Crystal; Space group; Theory; Remark; Result
PbHoCuSe3; Pnma; DFT (r2SCAN); 4f levels left out; "hydrostatic pressure coefficient of the energy gap -8.5 meV/GPa; calculated volume deformation potential of the band gap a_V 0.45 eV; calculated derivative of the smallest direct gap with respect to ln V -0.67 eV; modulus of hydrostatic compression 52.9 GPa"
GdSbTe3; R3m; r²SCAN+rVV10; -; valence-band separation E_v1 − E_v2 within the VBM spin channel 0.35 eV